We ran r²SCAN+rVV10 on TlF [P4/nmm] and found that its theoretical direct gap E$_{g}$,dir with spin-orbit coupling included is 3.13 eV. We ran r²SCAN on YRuAsO [P4/nmm] and found that its imaginary part of the interband dielectric function at 3 eV is 11 and its imaginary part of the interband dielectric function at 5 eV is 5.7. When FePd2 [Immm] is calculated with r²SCAN, the C$_{11}$ is 223 GPa, the C$_{12}$ is 177 GPa, the C$_{13}$ is 120 GPa, the C$_{22}$ is 213 GPa, the C$_{23}$ is 184 GPa and the C$_{33}$ is 224 GPa. We ran r²SCAN+rVV10 on Li2SiTe3 [Cmc21] and found that its VB1–VB2 splitting is 0.21 eV. When Co$_{2}$WNbTa$_{2}$ [Fmm2] is calculated with r²SCAN, the modulus of elasticity in shear is 95.0 GPa, the modulus of elasticity is 253 GPa, the Poisson's ratio (μ) is 0.33, the crystal density is 14 g/cm^3, the bulk modulus of elasticity is 249 GPa and the elastic anisotropy index Aᵁ is 0.25. When KBaPSe4 [Pnma] is calculated with r²SCAN + spin-orbit coupling, the SOC-induced valence-band spin splitting is 0.00 meV, the valence-band spin-splitting strength α$_{v}$ is 0.00 eV Å, the conduction-band spin splitting is 0.00 meV and the k-linear conduction-band spin-splitting coefficient is 0.00 eV Å. When Cs$_{2}$LiLaB$_{2}$O$_{6}$ [Pbcm] is calculated with r²SCAN, the modulus of elasticity in shear is 25.2 GPa, the modulus of elasticity is 65.8 GPa, the Poisson's ratio (μ) is 0.30, the crystal density is 4.59 g/cm^3, the bulk modulus of elasticity is 55.0 GPa and the elastic anisotropy index Aᵁ is 0.23. When Nb$_{5}$Hf [Cmmm] is calculated with r²SCAN, the C$_{11}$ is 200 GPa, the C$_{12}$ is 128 GPa, the C$_{13}$ is 150 GPa, the C$_{22}$ is 225 GPa, the C$_{23}$ is 121 GPa and the C$_{33}$ is 197 GPa. We ran r²SCAN on HfMgLa$_{2}$ [P4/mmm] and found that its ρλ along the worst axis is 26.8 ×10⁻¹⁶ Ω m². When Cu$_{2}$Se [C2/m] is calculated with r²SCAN+rVV10, the minimum copper–selenium bond distance d$_{min}$ is 2.41 Å and the distance between nearest copper atoms is 2.47 Å. When V3Al [Pm-3n] is calculated with r²SCAN, the crystal density is 5.26 g/cm^3. We ran r²SCAN+rVV10 on HfK$_{2}$TeSe$_{2}$ [Cmcm] and found that its minimum hafnium–selenium bond distance d$_{min}$ is 2.62 Å, its minimum hafnium–tellurium bond distance d$_{min}$ is 2.67 Å and its minimum potassium–selenium bond distance d$_{min}$ is 3.31 Å. When Al$_{2}$MgLa$_{3}$O$_{9}$ [P$\bar{3}$m1] is calculated with r²SCAN, the reflectivity for light of wavelength 450 nm is 10 %, the reflectivity for light of wavelength 550 nm is 8 %, the reflectivity for light of wavelength 633 nm is 6 % and the reflectivity for light of wavelength 650 nm is 5 %. We ran r²SCAN on MgB$_{7}$ [Imma] and found that its band gap pressure coefficient is -8.0 meV/GPa, its theoretical bandgap volume deformation potential α$_{V}$ is 1.50 eV, its theoretical V(∂E$_{g}$^dir/∂V) is -0.94 eV and its bulk modulus of elasticity is 188 GPa. We ran r²SCAN on Ba3Sr4O7 [Immm] and found that its VB1–VB2 splitting is 0.00 eV. When IrCrBiO$_{6}$ [P4$_{2}$nm] is calculated with r²SCAN+U, the net magnetization is 0.22 T and the spin polarisation at the Fermi level is 52 %.